Calculated properties

With r²SCAN with HSE06 band edges, we obtain for lead at the gallium position in Ga7AlAs8 (space group F-43m) (ordered-alloy cell, site 4a, As coordination number 4, mean interatomic distance to these As atoms 2.46 Å) (remark: such peaks were too low in GaN; this method missed its lab check on levels) a luminescence band maximum for radiative capture of a hole by the defect with charge 0 of 1.13 eV.